Calculations on the mean spectrum of 64 random O atoms in reduced-density amorphous InGaZnO₄ (ρ = 4.75 g cm⁻³) (defect-free, 1 eV broadening, energy scale calibrated to ZnO's measured peak) with LAK with a full core hole on r2SCAN geometries (remark: such values missed their lab check; a learned potential made the glass) yield a photon energy at which the O K-edge absorption cross section first reaches 0.25 Mb of 531.65 eV, a centre of gravity of the oxygen K-edge X-ray absorption spectrum over 528–548 eV of 538.48 eV and an energy of the sole O K-edge XANES peak of 534.8 eV.
Calculations on an O atom (neighbours Zn at 1.92 Å (which has 4 O), Zn at 1.98 Å (4 O), Zn at 1.98 Å (4 O), Zn at 1.99 Å (4 O)) in amorphous ternary oxide containing indium and zinc in a mole ratio of 1 to 2 (defect-free, quenched sample 7, rearranged to a lower form, 1 eV broadening, energy scale calibrated to ZnO's measured peak) with LAK with a full core hole on r2SCAN geometries (remark: such values missed their lab check; a learned potential made the glass) yield a photon energy at which the O K-edge absorption cross section first reaches 0.25 Mb of 531.97 eV, a centre of gravity of the oxygen K-edge X-ray absorption spectrum over 528–548 eV of 538.86 eV, a location of the 1st of 4 maxima in the O K-edge absorption cross-section of 534.2 eV, a hν at the 2nd of 4 O K-edge absorption maxima of 537.8 eV, a hν at O K-edge XAS peak 3 of 4 of 541.5 eV and an O K-edge XANES peak energy (peak 4 of 4) of 547.0 eV.